Computed values

When the fcc-Cu(111)/melt-quenched-Ta₂ON/fcc-Cu(111) stack with a barrier of about 10 Å (lowest-energy one of 3 small samples, layers from the bottom up, close-packed rows in parallel, electrodes twinned) is calculated with PBEsol + Landauer transport (remark: the same calculation in r2SCAN missed its lab check on sharp joins of pure metals; a learned potential made the glass), the resistance-area product is 4.37 fΩ m², the mean electron reflection probability is 83.0 % and the Landauer G/A is 0.1897 ×10¹⁵ S/m². We ran LAK + Landauer transport on the Σ51 (772)[1-10] symmetric tilt grain boundary in bcc Ta (remark: the same calculation in r2SCAN missed its lab check; may depend on the cell's size) and found that its resistance-area product is 0.880 fΩ m², its mean electron reflection probability is 58.9 % and its Landauer G/A is 0.6695 ×10¹⁵ S/m². We ran r²SCAN + Landauer transport on the Σ19 (116)[1-10] symmetric tilt grain boundary in fcc Ir (remark: this method missed its lab check; may include another fault beside the boundary; may depend on the cell's size) and found that its resistance-area product is 0.647 fΩ m², its mean electron reflection probability is 57.0 % and its Landauer G/A is 0.8809 ×10¹⁵ S/m². When the bcc Mo(110)–fcc Cu(111) heterointerface (interfacial O, Γ = 45.2 atoms/nm²) (stacking from bottom to top, 11:14 coincidence cell, strain ≤ 1.7%, close-packed rows rotated by 4° from one crystal to the next) is calculated with PBEsol + Landauer transport (remark: the same calculation in r2SCAN missed its lab check on sharp joins of pure metals; an idealized interface; its magnetic state is unsure; a lower structure may exist), the resistance-area product is 14.9 fΩ m², the average probability that an electron coming from the lower Mo is reflected is 94.7 %, the mean probability of electron backscattering into the upper Cu for incidence from that side is 94.3 % and the Landauer G/A is 0.06333 ×10¹⁵ S/m². We ran LAK + Landauer transport on a twin boundary on the (103) plane of MnP-type NiSi (remark: the same calculation in r2SCAN missed its lab check on pure metals' clean boundaries; a lower structure may exist) and found that its resistance-area product is 2.26 fΩ m², its mean electron reflection probability is 55.9 % and its Landauer G/A is 0.2469 ×10¹⁵ S/m². We ran LAK + Landauer transport on the Al-rich antiphase boundary on (1 0 0) with displacement vector 1/2[1 -1 1] in CsCl-type RuAl (remark: the same calculation in r2SCAN missed its lab check on pure metals' clean boundaries) and found that its resistance-area product is 1.88 fΩ m², its mean electron reflection probability is 70.3 % and its Landauer G/A is 0.3737 ×10¹⁵ S/m². We ran PBEsol + Landauer transport on the C54-TiSi₂(001)/C54-TiSi₂(001) interface containing B at an areal density of 6.8 × 10¹⁴ atoms/cm² (bottom → top, 0° between close-packed rows, axes a < b < c) (remark: the same calculation in r2SCAN missed its lab check on sharp joins of pure metals; an idealized interface; a lower structure may exist) and found that its resistance-area product is 2.03 fΩ m², its mean electron reflection probability is 52.2 % and its Landauer G/A is 0.2571 ×10¹⁵ S/m². When the fcc-Cu(111)/B20-PtAl(001) interface (stacking from bottom to top, 17:4 coincidence cell, strain ≤ 1.9%, close-packed rows rotated by 6° from one crystal to the next) is calculated with r²SCAN + Landauer transport (remark: this method missed its lab check on sharp joins of pure metals; an idealized interface), the resistance-area product is 6.68 fΩ m², the average probability that an electron coming from the lower Cu is reflected is 90.6 %, the mean electron reflection probability for incidence from the upper PtAl is 49.5 % and the Landauer G/A is 0.1048 ×10¹⁵ S/m². When the Σ11 (441)/(-2-25)[1-10] asymmetric tilt grain boundary in fcc Cu is calculated with PBEsol + Landauer transport (remark: the same calculation in r2SCAN missed its lab check; a lower structure may exist; may depend on the cell's size; the boundary changed form in its last relaxation), the resistance-area product is 0.160 fΩ m², the mean probability of electron backscattering into the (441) grain for incidence from that grain is 16.6 %, the mean probability of electron backscattering into the (2̄2̄5) grain for incidence from that grain is 14.5 % and the Landauer G/A is 0.9706 ×10¹⁵ S/m². We ran r²SCAN + Landauer transport on the CsCl-type RuAl(110) / NaCl-type TaN(111) (11 atomic planes, Ta-terminated) / CsCl-type RuAl(110) junction (bottom-to-top order, 8:12:8 commensurate interface supercell (surface cells per layer), max. strain 3%, layer-to-layer twist of close-packed rows 7°, then 7°) (remark: this method missed its lab check on sharp joins of pure metals; an idealized interface; a layer is distorted or partly rebuilt; it has moments that may be an artifact) and found that its resistance-area product is 4.48 fΩ m², its mean electron reflection probability is 85.9 % and its Landauer G/A is 0.1915 ×10¹⁵ S/m². We ran PBEsol with spin–orbit coupling + Landauer transport on the bcc Mo(110) / P-3m1 Pt2Al3(11-20) junction (stacking from bottom to top, 11:2 coincidence cell, strain ≤ 0.6%, close-packed rows rotated by 9° from one crystal to the next) (remark: the same calculation in r2SCAN missed its lab check on sharp joins of pure metals; an idealized interface) and found that its resistance-area product is 2.31 fΩ m², its average probability that an electron coming from the lower Mo is reflected is 77.7 %, its mean electron reflection probability for incidence from the upper Pt₂Al₃ is 44.3 % and its Landauer G/A is 0.2639 ×10¹⁵ S/m². We ran r²SCAN + Landauer transport on the Al-terminated θ-CuAl2(110) / 4 atomic planes of bcc Mo(110) / Al-terminated θ-CuAl2(110) junction (bottom-to-top order, 5:15:5 commensurate interface supercell (surface cells per layer), max. strain 3.6%, layer-to-layer twist of close-packed rows 2°, then 2°) (remark: this method missed its lab check on sharp joins of pure metals; an idealized interface; may not be converged) and found that its resistance-area product is 1.76 fΩ m², its mean electron reflection probability is 60.8 % and its Landauer G/A is 0.3446 ×10¹⁵ S/m². When the (31-44) twin boundary in WC-type WC is calculated with LAK + Landauer transport (remark: the same calculation in r2SCAN missed its lab check on pure metals' clean boundaries), the resistance-area product is 6.72 fΩ m², the mean electron reflection probability is 58.5 % and the Landauer G/A is 0.08705 ×10¹⁵ S/m². When the fcc Cu(111) / bcc W(110) junction (stacking from bottom to top, 10:8 coincidence cell, strain ≤ 1.2%, close-packed rows rotated by 6° from one crystal to the next) is calculated with PBEsol + Landauer transport (remark: the same calculation in r2SCAN missed its lab check; an idealized interface), the resistance-area product is 2.44 fΩ m², the average probability that an electron coming from the lower Cu is reflected is 73.9 %, the mean probability of electron backscattering into the upper W for incidence from that side is 67.5 % and the Landauer G/A is 0.2900 ×10¹⁵ S/m². When the Σ9 (221)[1-10] symmetric tilt grain boundary in L12 Al3Sc is calculated with r²SCAN + Landauer transport (remark: this method missed its lab check on pure metals' clean boundaries), the resistance-area product is 1.73 fΩ m², the mean electron reflection probability is 49.2 % and the Landauer G/A is 0.2836 ×10¹⁵ S/m². When the BCC W(110) to CsCl-type RhAl(110) contact (stacking from bottom to top, 11:6 coincidence cell, strain ≤ 0.9%, close-packed rows rotated by 9° from one crystal to the next) is calculated with PBEsol with spin–orbit coupling + Landauer transport (remark: the same calculation in r2SCAN missed its lab check on sharp joins of pure metals; an idealized interface), the resistance-area product is 4.02 fΩ m², the average probability that an electron coming from the lower W is reflected is 77.8 %, the mean electron reflection probability for incidence from the upper RhAl is 58.6 % and the Landauer G/A is 0.1699 ×10¹⁵ S/m². We ran LAK + Landauer transport on the asymmetric 35.4° grain boundary (1 -4 1)/(-11 -4 5) (Σ27) in L12 Al3Li (remark: the same calculation in r2SCAN missed its lab check on pure metals' clean boundaries; a form of nearly equal energy has another resistance) and found that its resistance-area product is 0.786 fΩ m², its mean electron reflection probability is 41.4 % and its Landauer G/A is 0.5266 ×10¹⁵ S/m². We ran PBEsol + Landauer transport on the Σ39 (752)[-111] symmetric tilt grain boundary in CsCl-type IrAl (remark: the same calculation in r2SCAN missed its lab check on pure metals' clean boundaries; may not be converged) and found that its resistance-area product is 8.94 fΩ m², its mean electron reflection probability is 74.5 % and its Landauer G/A is 0.08332 ×10¹⁵ S/m². When an asymmetric 47° GB with boundary planes (3̄ 7 6̄) and (3̄ 1 6̄) in MoSi₂ with the C11b structure is calculated with PBEsol + Landauer transport (remark: the same calculation in r2SCAN missed its lab check on pure metals' clean boundaries; a lower structure may exist; sensitive to the cell, as the crystal has few channels), the resistance-area product is 26.6 fΩ m², the mean probability of electron backscattering into the (3̄ 7 6̄) grain for incidence from that grain is 78.0 %, the mean probability of electron backscattering into the (3̄ 1 6̄) grain for incidence from that grain is 80.3 % and the Landauer G/A is 0.02980 ×10¹⁵ S/m². When a twin boundary on the (202̄3) plane of WC-type MoP is calculated with PBEsol + Landauer transport (remark: the same calculation in r2SCAN missed its lab check on pure metals' clean boundaries), the resistance-area product is 1.91 fΩ m², the mean electron reflection probability is 58.2 % and the Landauer G/A is 0.3043 ×10¹⁵ S/m². We ran LAK + Landauer transport on the fcc Cu(111) / 11 atomic planes of N-terminated rock-salt TiN(111) / fcc Cu(111) junction (listed from the bottom up, matched at 13:9:13 surface cells, strained by up to 1%, each crystal's close-packed rows turned from the last one's by 14° then 14°, the two leads aligned) (remark: the same calculation in r2SCAN missed its lab check on sharp joins of pure metals; an idealized interface) and found that its resistance-area product is 2.96 fΩ m², its mean electron reflection probability is 76.7 % and its Landauer G/A is 0.2591 ×10¹⁵ S/m². When the (101̄4) symmetric tilt grain boundary about the [12̄10] axis in hcp Hf is calculated with PBEsol + Landauer transport (remark: the same calculation in r2SCAN missed its lab check), the resistance-area product is 2.77 fΩ m², the mean electron reflection probability is 62.1 % and the Landauer G/A is 0.2247 ×10¹⁵ S/m². We ran LAK + Landauer transport on the (314̄4) TB in hcp-Re (remark: the same calculation in r2SCAN missed its lab check) and found that its resistance-area product is 1.49 fΩ m², its mean electron reflection probability is 63.1 % and its Landauer G/A is 0.4223 ×10¹⁵ S/m². When the Σ9 (111)/(-1-15)[1-10] asymmetric tilt grain boundary in bcc Nb is calculated with PBEsol + Landauer transport (remark: the same calculation in r2SCAN missed its lab check), the resistance-area product is 0.772 fΩ m², the mean probability of electron backscattering into the (111) grain for incidence from that grain is 59.1 %, the mean probability of electron backscattering into the (1̄1̄5) grain for incidence from that grain is 60.2 % and the Landauer G/A is 0.7734 ×10¹⁵ S/m².